{"formula": "CoTe2", "sg": "P-3m1", "case": "sheet, 3 layers", "xc": "r²SCAN", "D(E) averaged from about 0.2 eV below to about 0.2 eV above EF [states/eV per atom]": 0.488}